Formula; Space group; lab value; Functional; Result
Ca3As4; Fdd2; -; r2SCAN+rVV10; "mean phonon frequency (Ca) 169 cm-1; mean phonon frequency (As) 139 cm-1"
Ba₃Nb₂O₂(PO₄)₄; #2; -; r²SCAN; "mean phonon frequency (Ba) 87 cm-1; mean phonon frequency (Nb) 261 cm-1; mean phonon frequency (P) 641 cm-1; mean phonon frequency (O) 486 cm-1"
BaYAgTe2S; Cmcm; -; r2SCAN+rVV10; "mean phonon frequency (Ag) 85 cm-1; mean phonon frequency (Ba) 82 cm-1; mean phonon frequency (Y) 125 cm-1; mean phonon frequency (Te) 102 cm-1; mean phonon frequency (S) 209 cm-1"
LaCrSbO₆; #9; -; r2SCAN+U; "mean phonon frequency (La) 113 cm-1; mean phonon frequency (Cr) 339 cm-1; mean phonon frequency (Sb) 234 cm-1; mean phonon frequency (O) 443 cm-1"
orthorhombic Cu₂GeSe₃; -; Debye temperature 168 K; r²SCAN; "mean phonon frequency 148 cm-1; Debye temperature of the mean phonon frequency 284 K; widest phonon gap 19 cm-1; zero point energy 27.5 meV/atom; isochoric specific heat at 298 K 0.326 J/(g K)"
Cu₂MoSe₄; #111; -; r2SCAN+rVV10; "mean phonon frequency (Cu) 153 cm-1; mean phonon frequency (Mo) 240 cm-1; mean phonon frequency (Se) 157 cm-1"
BaPr₂In₂O₇; #136; -; r²SCAN; "mean phonon frequency (Ba) 92 cm-1; mean phonon frequency (Pr) 141 cm-1; mean phonon frequency (In) 187 cm-1; mean phonon frequency (O) 362 cm-1"
Cu3TaTe2Se2; Cmm2; -; r2SCAN+rVV10; "mean phonon frequency (Cu) 137 cm-1; mean phonon frequency (Ta) 154 cm-1; mean phonon frequency (Te) 125 cm-1; mean phonon frequency (Se) 165 cm-1"
BiCoIrO6; P42nm; -; r2SCAN+U; "mean phonon frequency (Bi) 138 cm-1; mean phonon frequency (Co) 217 cm-1; mean phonon frequency (Ir) 202 cm-1; mean phonon frequency (O) 433 cm-1"
BaIn2As2; P2/m; -; r2SCAN+rVV10; "mean phonon frequency (Ba) 84 cm-1; mean phonon frequency (In) 112 cm-1; mean phonon frequency (As) 150 cm-1"
Au₃O₄; #14; -; r²SCAN; "mean phonon frequency 303 cm-1; Debye temperature of the mean phonon frequency 581 K; widest phonon gap 85 cm-1; zero point energy 56.3 meV/atom; isochoric specific heat at 298 K 0.215 J/(g K)"
Zn₂InGaO₅; #194; -; r²SCAN; "mean phonon frequency (Zn) 187 cm-1; mean phonon frequency (In) 174 cm-1; mean phonon frequency (Ga) 248 cm-1; mean phonon frequency (O) 451 cm-1"
NaNbS₂; #194; -; r²SCAN; "mean phonon frequency (Na) 187 cm-1; mean phonon frequency (Nb) 217 cm-1; mean phonon frequency (S) 292 cm-1"
TiRuIrGa; F-43m; -; r²SCAN; "mean phonon frequency 197 cm-1; Debye temperature of the mean phonon frequency 377 K; widest phonon gap 14 cm-1; zero point energy 36.6 meV/atom; isochoric specific heat at 298 K 0.224 J/(g K)"
Li₄TiO₄; #63; -; r²SCAN; "mean phonon frequency (Li) 433 cm-1; mean phonon frequency (Ti) 377 cm-1; mean phonon frequency (O) 422 cm-1"
MgV₄O₁₀; #2; -; r2SCAN+U; "mean phonon frequency (Mg) 312 cm-1; mean phonon frequency (V) 361 cm-1; mean phonon frequency (O) 448 cm-1"
SrSi2-type BaSi₂; -; BaSi2 (Pnma): Debye temperature 260 K; r²SCAN; "mean phonon frequency 192 cm-1; Debye temperature of the mean phonon frequency 369 K; widest phonon gap 23 cm-1; zero point energy 35.7 meV/atom; isochoric specific heat at 298 K 0.355 J/(g K)"
Lu₆RuO₁₂; #148; -; r²SCAN; "mean phonon frequency 315 cm-1; Debye temperature of the mean phonon frequency 605 K; widest phonon gap 19 cm-1; zero point energy 58.7 meV/atom; isochoric specific heat at 298 K 0.283 J/(g K)"
Cs₂NaAu₃(CN)₆; #194; -; r²SCAN; "mean phonon frequency (Cs) 50 cm-1; mean phonon frequency (Na) 184 cm-1; mean phonon frequency (Au) 71 cm-1; mean phonon frequency (C) 698 cm-1; mean phonon frequency (N) 518 cm-1"
double perovskite LiSm₂OsO₆; -; -; r²SCAN; "mean phonon frequency (Li) 339 cm-1; mean phonon frequency (Sm) 133 cm-1; mean phonon frequency (Os) 194 cm-1; mean phonon frequency (O) 428 cm-1"
AgIn₂SbTe₂; #36; -; r2SCAN+rVV10; "mean phonon frequency 103 cm-1; Debye temperature of the mean phonon frequency 197 K; widest phonon gap 18 cm-1; zero point energy 19.1 meV/atom; isochoric specific heat at 298 K 0.204 J/(g K)"
CdPt₃O₆; #65; -; r²SCAN; "mean phonon frequency (Cd) 135 cm-1; mean phonon frequency (Pt) 189 cm-1; mean phonon frequency (O) 521 cm-1"
SrFe3(PO4)3; Imma; -; r2SCAN+U; "mean phonon frequency (Sr) 117 cm-1; mean phonon frequency (Fe) 221 cm-1; mean phonon frequency (P) 637 cm-1; mean phonon frequency (O) 509 cm-1"
PdGeS₃; #12; -; r2SCAN+rVV10; "mean phonon frequency (Pd) 152 cm-1; mean phonon frequency (Ge) 206 cm-1; mean phonon frequency (S) 274 cm-1"